Calculated properties

formula & theory & remark & result & measured \\
\hline
a-Ta0.9Y0.1O2.4–1L WS2 interface & r²SCAN with hybrid band edges & a learned potential made the glass; this method failed its lab check & CBO (Ta0.9Y0.1O2.4 minus WS2) 0.688 eV; VBO (barrier for holes from WS2 into Ta0.9Y0.1O2.4) 2.789 eV & - \\
Cu on GaAs(001) & r²SCAN with HSE06 band edges & this method failed a lab check: a barrier's change between two contacts on one III–V crystal; this method failed a lab check: a barrier's change between two nitrides or other such compounds on Si or Ge & electron Schottky barrier 0.70 eV; hole Schottky barrier 0.52 eV & Cu on GaAs: Schottky barrier for electrons 0.82 eV (300 K), Schottky barrier for holes 0.45 eV (single crystal, (100) face, p-type, I-V) \\